- reaction Mo(N(CH3)2)4(g) + 2 CH3OH(g) → Mo(s) + 4 HN(CH3)2(g) + 2 HCHO(g): ωB97M-V with measured sublimation enthalpies (remark: this method missed its lab check) 298 K reaction enthalpy -0.43 eV
- m-phase ZrO₂ (P21/c) containing strontium at 6.25% and tungsten at 6.25% of all cations, fully relaxed, single Zr₂₈Sr₂W₂O₆₄ SQS: r²SCAN+rVV10 average AIM (Bader) charge of Sr 1.58 e, average AIM (Bader) charge of Zr 2.68 e, average AIM (Bader) charge of W 3.13 e, average AIM (Bader) charge of O -1.32 e
- hydroxylated α-Al2O3(0001), with 15.3 bridging OH per nm², reaction O-H* + FeCp2 → O-Fe(C5H5)* + CpH (first ligand exchange), 1.37 nm² cell: rev-vdW-DF2//r²SCAN+rVV10 (remark: r2SCAN+rVV10 missed its lab check on barriers; a spin crossing wasn't calculated; its electronic state is in doubt) transition-state energy relative to the adsorbed state 3.99 eV, energy of the transition state above the separated reactants 3.34 eV, activation energy of the reverse reaction starting from the adsorbed products 1.55 eV, overall reaction barrier, maximum energy rise from any state to a subsequent state, including product desorption 3.99 eV
- reactant complex of the gas-phase ligand exchange Pt(CH3)2(cod) + Al(N(CH3)2)3 → Pt(N(CH3)2)(CH3)(cod) + Al(N(CH3)2)2(CH3), singlet; cod: 1,5-cyclooctadiene: ωB97X-D3(BJ) entropy with respect to the infinitely separated reactants (298 K, 1 bar) -184.8 J/(mol K), sum of Hirshfeld atomic charges Σq over the fragment from reactant 1 0.05 e
- α-cristobalite SiO₂(101) surface with 4.9 single silanol groups per nm², band of the bend of OH bonded to Si (the lower in wavenumber of 2 such; one mode per cell) at the reacting site before the step O-Ru(EtCp)* + N2H4 → O-Ru(NHNH2)* + EtCpH (earlier: Ru(EtCp)(dmpd) binds at O-H and loses dmpd as Hdmpd; dmpd = 2,4-dimethylpentadienyl), cell area 1.6 nm²: GGA-PBEsol (remark: such values missed their lab check in r2SCAN+rVV10; another conformer than in r2SCAN+rVV10) wave number (harmonic) 1001 cm⁻¹
- cubic rhodium aluminide (Pm3̄m), silver on the aluminum site (Ag_Al), element-rich limits at μ_i = μ_i(pure element) or where a vacancy formation energy reaches zero, other compounds neglected: PBEsol on r²SCAN geometries (remark: not checked against measurements) dissolution energy of Ag from bulk Ag (Rh-rich) 0.07 eV, dissolution energy of Ag from bulk Ag (Al-rich) 2.01 eV
- bare Cu2O(111), C atom (bonded to 2 C and N) of intact adsorbed aniline, coverage 0.81 per nm²: PBEsol ΔSCF on r²SCAN+rVV10 geometries (remark: not checked against measurements; another termination may be more stable; the surface is metastable, as it has a lower form; includes a rearrangement of the slab; less sure, as electrons probably drifted into a level that the hole pulls down) C 1s binding energy shift vs. C bound to N and 2 C in gaseous aniline -0.24 eV
- 4H-carborundum, rhenium on the silicon site (Re_Si), 4H polytype, charge 0, spin 1/2, on the hexagonal site of Si, about Cs symmetry, nucleus: Si with 4 C at 1.88 to 1.89 Å, 3.13 Å from the atom with the most spin: HSE (remark: a mean over unlike nuclei or directions) Voronoi spin population of the atom 0.018 electrons, s-projected spin magnetization within the atom's PAW sphere 0.006 electrons, integrated p spin density inside the atomic PAW sphere 0.009 electrons, d-projected spin magnetization within the atom's PAW sphere 0.001 electrons
- BN (F-43m), Mn on B's site, net spin 3 μB at charge +1 and 4 μB at charge 0, in a metastable form at charge +1: HISS (remark: such barriers missed their lab check, and real ones can be far lower) hole capture barrier from Marcus theory (initial charge state 0) 0.48 eV
- hexagonal hafnium metal (P6₃/mmc), tensile axis ∥ [21̄1̄0], all other σ_ij = 0: r²SCAN [0001] lateral strain at a longitudinal tensile strain of 8.1% -2.5 %, [0001] lateral strain at a longitudinal tensile strain of 8.8% -2.9 %, [0001] lateral strain at a longitudinal tensile strain of 10% -3.5 %
- Si₂N₂O/Si(001) interface, N atom (bonded to 3 Si at 1.76 to 1.78 Å; 2.4 Å from the defect's centre; 0.2 Å into the Si from the interface) at an O vacancy (charge 0; 0.5 Å into the amorphous Si2N2O from the interface) in a stack: r²SCAN ΔSCF on HSE06 geometries (remark: atoms' shifts narrowly missed their lab check; one small model of the interface; includes this model's interface dipole) N 1s CLS vs. mean BE inside defect-free a-Si₂N₂O -0.37 eV
- CH₃NC(CH₃)NCH₂ adsorbed on the Co/Si termination of CoSi₂(110): r²SCAN+rVV10//rev-vdW-DF2 (remark: the same calculation in rev-vdW-DF2 missed its lab check on binding energies) harmonic Gibbs free energy of adsorption at 10 Pa and 200 °C -2.18 eV, harmonic Gibbs free energy of adsorption at 10 Pa and 300 °C -1.87 eV, harmonic Gibbs free energy of adsorption at 10 Pa and 400 °C -1.56 eV
- hexagonal MoTe₂ (2H, P63/mmc) with 12.5% V occupancy of the Mo site (1.6×10²¹ V atoms/cm³), bulk layered material, ordered neutral dopants, lattice constants fixed at pristine r2SCAN+rVV10 values, SOC neglected: r²SCAN on r²SCAN+rVV10 geometries (remark: not checked against measurements; the sampled k-points may miss some valleys) E_VBM − E_F of the pure host at equal hole concentration with a homogeneous compensating background charge 0.228 eV
- (001)-oriented polar orthorhombic Hf₀.₅Zr₀.₅O₂ film (space group Pca2_1) between two short-circuited RuAl(110) electrodes, 8 cation planes thick, ordered alloy, CsCl-type RuAl strained to fit the film, abrupt single-domain model, polarization counted from cubic fluorite, with 1 O removed for each outermost cation at its top interface, polarized toward the top interface: LDA on r²SCAN+rVV10 geometries (remark: the same calculation in HSE06 missed its lab check; a band edge may be pinned at the Fermi level) electron barrier height for polarization directed away from the interface 1.14 eV, electron injection barrier at the electrode to which the polarization points 0.25 eV, hole injection barrier at the electrode from which the polarization points away 2.81 eV, hole Schottky barrier height with polarization pointing toward the interface 3.70 eV
- cubic columbium (Im3̄m), one chlorine atom captured by a single vacancy, Cl in 5-fold Nb coordination: RPBE on rescaled r²SCAN geometries (remark: not checked against measurements) E_b of interstitial Cl to the vacancy (no ZPE, E_b > 0 for attraction) 2.66 eV, E_b(Cl–vacancy) for interstitial Cl (positive = bound, incl. r²SCAN ZPE) 2.69 eV
- amorphous MgSiO3, reaction Si-O + HBr → Si-Br + H-O of one molecule with one Si-O bond, lowest found in a search over such bonds: PBE0-D3(BJ) on r²SCAN+rVV10 geometries (remark: barely checked against measurements; a learned potential made the glass; probably about 0.2 eV too low, to judge by coupled cluster on molecules; the search is unsure in glasses with a metal; the molecule may have easier ways to react; a higher saddle may lie on the way) TS energy (relative to the isolated molecule and bare glass) 0.95 eV
- hexagonal tantalum(III) nitride (P6̄2m), aluminum diffusion via vacancies, substitutional on the Ta site, paired with V_Ta: PBEsol on r²SCAN geometries (remark: the same calculation in r2SCAN missed its lab check; may not be converged with the cell's size) diffusion activation energy at constant vacancy concentration 4.19 eV
- diamond-cubic germanium (Fd3̄m), complex of substitutional sulfur and substitutional tin (S_Ge–Sn_Ge), spin magnetic moments of 0 and 1 μB in charge states +2 and +1, respectively: HSE (remark: such values missed their lab check) full width at half maximum of the emission band at 0 K for electron capture at charge +2 0.05 eV, PL band width W(0 K) for hole capture by the +1 state 0.06 eV
- hexagonal elemental ruthenium (P6₃/mmc), random distribution of Ga on the Ru sublattice, concentration of 12.0 per 100 host sites, no thermal vibrations, isotropic average: r²SCAN + Kubo-Greenwood on PBEsol geometries electrical resistivity in the T → 0 limit 74.1 μΩ-cm, concentration-normalised residual resistivity of the defects 6.2 μΩ cm per % of sites
- β-gallium sesquioxide, complex of calcium on the gallium site and titanium on the gallium site (Ca_Ga–Ti_Ga), charge +1, spin 1/2, on the Ga site with 6 O at a mean 2.00 Å and the Ga site with 6 O at a mean 2.00 Å, about C1 symmetry, nucleus: Ga with 6 O at 1.94 to 2.08 Å, 4.39 Å from the atom with the most spin: DD-PBE0 on HSE06 geometries e²qQ/h for ⁶⁹Ga 12.4 MHz, Voronoi spin population of the atom 0.000 electrons
- cubic zinc telluride (F4̄3m), germanium on the zinc site (Ge_Zn), spin magnetic moments of 0 and 1 μB in charge states +2 and +1, respectively: HSE (remark: such energies were too low in their lab check) E_em^vert (e⁻ capture, initial q = +2) 1.37 eV, vertical absorption energy for exciting an electron from the defect at charge +1 to the conduction band 2.01 eV, vertical luminescence energy for valence-band hole capture, initial defect charge +1 0.23 eV, vertical absorption energy for exciting a valence band electron to the defect at charge +2 0.87 eV
- orthorhombic zirconium disilicide (Cmcm), rhodium on the silicon site (Rh_Si), most stable of the symmetry-inequivalent sites: PBEsol on r²SCAN geometries (remark: not checked against measurements) solution energy of Rh relative to bulk Rh and bulk Si -0.25 eV
- clean Rh(111), ordered monolayer of the carboxylic acid C12H25NO2 (R-COOH → RCOO* + ½ H2, R = 11-aminoundecyl), molecular coverage 5.36 nm⁻², 1 per periodic cell: r²SCAN+rVV10 on rev-vdW-DF2 geometries (remark: not checked against measurements) reaction energy per molecule relative to the uncoated surface and gas-phase molecules (negative = favorable) -1.93 eV, work function of the unfunctionalized surface 5.25 eV
- halite-structure MgO with 2 Nb plus 6 Li on the Mg sublattice, 16 formula units per cell, lowest arrangement found, stress-free, space group Fmmm, pseudocubic axes a ≤ b ≤ c: DFT-LDA (remark: not checked against measurements) a 4.099 Å, cell parameter along the b axis 4.193 Å, c-axis length 4.193 Å, volume per f.u. 18.02 Å^3, maximum lattice angle deviation from 90° 0.3 deg
- the gas-phase ligand exchange Ti(C2H5)Cl3 + Zn(C2H5)2 → Ti(C2H5)2Cl2 + Zn(C2H5)Cl: ωB97M-V//ωB97X-D3(BJ) Eckart transmission coefficient for the highest-energy transition state at 100 °C 1, Eckart transmission coefficient for the highest-energy transition state at 200 °C 1, Eckart transmission coefficient for the highest-energy transition state at 300 °C 1, Eckart transmission coefficient for the highest-energy transition state at 400 °C 1
- reactant complex of the gas-phase abstraction Cu(P(CH3)3)(acac) + H → Cu(P(CH2)(CH3)2)(acac) + H2, doublet; acac: acetylacetonate: ωB97X-D3(BJ) d(C–H) for the bond broken by the reaction 1.10 Å, C–H Mayer BO (bond cleaved in the reaction) 0.94, hydrogen–hydrogen distance for the bond formed by the reaction 2.78 Å, H–H Mayer bond order (bond formed in the reaction) 0.00
- amorphous indium gallium oxide with an atomic In:Ga ratio of 1:5, O atom (bonded to 3 Ga; 2.78 Å from the defect) at an O vacancy with two H 4.2 and 7.2 Å away (charge +2; as one H on metal and a hydroxyl; the missing O was bonded to 3 Ga; the metals nearest to the vacant site are Ga at 1.9 Å, Ga at 2.2 Å, Ga at 2.3 Å, Ga at 3.0 Å and Ga at 3.0 Å): r²SCAN (remark: such values missed their lab check; a learned potential made the glass) C_Q(¹⁷O) 6.89 MHz, quadrupolar asymmetry parameter η_Q 0.23
- amorphous InGaZnO_x (In/Ga/Zn molar ratio 1/1/4), O atom (bonded to 4 Zn; 2.52 Å from the defect) at an O vacancy (charge 0; the missing O was bonded to 3 Zn; nearest metals Zn at 1.6 Å, Zn at 1.7 Å, Zn at 2.1 Å, Zn at 3.0 Å and Zn at 3.0 Å): r²SCAN (remark: not checked against measurements; a learned potential made the glass; with the core hole its sign may differ) initial-state chemical shift of the O 1s binding energy from its mean in the defect-free film 0.40 eV, defect-induced initial-state shift in the O 1s binding energy of the same atom 0.20 eV
- gas-phase proton-transfer reaction WO₂(NH₂)Cl + NH₃ → WO₂(NH₂)₂ + HCl: ωB97X-D3(BJ) entropy of reaction at 298 K and 1 bar -6.7 J/(mol K), ΔZPVE from reactants to products -10.1 kJ mol⁻¹
- cubic zinc-blende Al₀.₆₇Sc₀.₃₃N with 4.17% of the cations substituted by Mg and 4.17% by Hf, fully relaxed, single Al₂₈Sc₁₆Hf₂Mg₂N₄₈ SQS: r²SCAN+rVV10 volume/cation 23.82 Å^3
- Si dangling bond (three O back bonds) near the SiO₂/Si(001) interface (model 2), 2.6 Å into the amorphous SiO2 from interface 1, total charge 0, reaction: Si• + HCl → Si-Cl + H: RPBE (remark: one path at one site in one model; not checked against measurements) reaction energy for infinitely separated reactants and products 0.81 eV
- a-InGaZnO₄ model prepared by cooling at 3 K/ps, O atom (bonded to 2 Ga and 1 Zn at 1.86 to 1.96 Å), undefected host, quenched structure no. 6: HSE06 on r²SCAN geometries (remark: such values missed their lab check; a learned potential made the glass) C_Q(¹⁷O) 5.96 MHz